First-principles data

CsK2Pt3P2 in R-3m was studied in r²SCAN+rVV10, where its average Bader charge of Cs equals 0.72 e, its average Bader charge of K equals 0.76 e, its average Bader charge of Pt equals -0.39 e and its average Bader charge of P equals -0.54 e.
tetragonal Ac2ZrN2S2 in #139 was studied in r2SCAN, where its average Bader charge of Ac equals 2.07 e, its average Bader charge of Zr equals 2.30 e, its average Bader charge of N equals -1.83 e and its average Bader charge of S equals -1.39 e.